Simulation summary

Crystal, Symmetry, Functional, Result
Y6Pt2C, P21/c, r2SCAN meta-GGA, elastic tensor component C11 116 GPa; elastic tensor component C12 48.7 GPa; elastic tensor component C13 50.6 GPa; elastic tensor component C22 102 GPa; elastic tensor component C23 60.0 GPa; elastic tensor component C33 73.7 GPa
tetragonal CaYRh2, P4/mmm, r2SCAN meta-GGA, volume per atom 19.6 Å³ per atom
Tl3Pb2CeTe6, C2/m, r2SCAN+rVV10, minimum Ce–Te interatomic distance 3.08 Å; minimum Pb–Te interatomic distance 3.22 Å; minimum Tl–Te interatomic distance 3.31 Å
KLaSiS4, P21, r2SCAN + spin-orbit coupling, r2SCAN E_g w/ SOC 3.08 eV
PbFeCl5, C2/c, r2SCAN+U+rVV10, minimum Fe–Cl interatomic distance 2.21 Å; minimum Pb–Cl interatomic distance 2.76 Å
Gd3In5, Cmcm, r2SCAN meta-GGA, theoretical band-gap energy 0.00 eV
monoclinic Li3Cr2VO6, C2/m, r2SCAN+U, principal component of the electric field gradient at the chromium site -0.80 ×10²¹ V/m²; EFG asymmetry parameter η at the Cr site 0.67; Cr NQCC (absolute value) 2.89 MHz; highest Cr NQR frequency 1.55 MHz; principal component of the electric field gradient at the vanadium site 6.84 ×10²¹ V/m²; EFG asymmetry parameter η at the V site 0.94
monoclinic Tl2U2HfTe6, C2/m, r2SCAN+rVV10, saturation magnetization 0.18 T; P(E_F) 100 %